DFT results

InGaZnO4 with an amorphous structure, In atom (with a share of the trapped electrons; neighbours O at 2.16, 2.35, 2.35 and 2.64 Å; nearest metal Ga at 3.28 Å; 3.98 Å from the defect) at interstitial H (charge -1; as a hydroxyl; nearest metals In at 2.4 Å, Zn at 2.5 Å, Ga at 2.6 Å, Zn at 2.9 Å and In at 3.0 Å) by HSE06 ΔSCF on r2SCAN geometries (remark: not checked against measurements; a learned potential made the glass; the structure isn't a minimum in HSE06; it may ionize in a larger cell; metals trap two of the electrons, and in HSE06 such forms are almost never as stable as charge +1; without the cell's charged background, about 0.2 eV higher per unit of positive charge) -> In 3d XPS binding energy shift vs. the mean over In atoms in the defect-free film -0.94 eV